DFT results

crystal	space group	system	method	onset of strong absorption (10 per μm) [eV]	reflectance at 589 nm [%]	refractive index at 589 nm	extinction coefficient at 589 nm	refractive index at 193 nm	extinction coefficient at 193 nm
GaZnSiN3	Cc	-	SCAN+rVV10	4.853	15.26	2.282	0.000	2.742	0.982
SrSbAsO6	P312	shear strain of +4.5% between the [1-100] and [0001] directions	DD-RSH-CAM	7.563	6.651	1.695	0.000	1.883	0.000
Ruddlesden-Popper dibarium stannate	I4/mmm	at 3 GPa	B3LYP	5.697	10.06	1.929	0.000	2.401	0.306
BaBPO5	P3221	-	LC-ωPBE	14.38	3.855	1.489	0.000	1.528	0.000